First-principles data

Q: What does r2SCAN give for Sr3In2N4 (C2/m) (no spin)?
A: The V/N is 18.6 A^3/atom.

Q: What does r2SCAN give for GeS (P2_13)?
A: The net magnetization is 0.00 μB per atom.

Task: estimate the r2SCAN result for MnY6Te2 (P-62m).
Answer: V/N 27.9 A^3/atom

Q: What does r2SCAN give for Th3ScP2O3N (P2_1/m)?
A: The elastic shear modulus is 78 GPa and the E is 197 GPa.

Q: What does r2SCAN give for CoFeTb2Si2 (Pmn2_1) (remark: 4f moments left out)?
A: The net magnetization is 0.00 μB per atom.

Task: estimate the r2SCAN+rVV10 result for BiCo3 (P2_1/c).
Answer: largest atom-resolved magnetic moment 1.95 Bohr magnetons and unsigned degree of spin polarisation at EF 49 %

Q: What does r2SCAN give for AuPtAgO2 (P2/m) (remark: the magnetic order is undecided)?
A: The unsigned degree of spin polarisation at EF is 17 %.

Q: What does r2SCAN+rVV10 give for Zn2SnO6C (P-1)?
A: The heat of formation is -1.65 eV atom⁻¹.